Q: What does r2SCAN+rVV10 give for a neutral Sb atom on Si's site in clean strained-Si (001) surface (2×1, +3.0% in-plane strain) (2.51 nm² cell) (remark: this method missed its lab check; a bare dimer is flat rather than buckled in some state; a structure isn't fully relaxed; on this stretched face a flat dimer may be lower; the reference has a trapped carrier, so it depends on that one's depth)?
A: The E$_{seg}$(9→1), top layer, negative = favourable is -1.50 eV and the segregation energy from the ninth to the third atomic layer (under a dimer row), negative if favourable is -0.08 eV.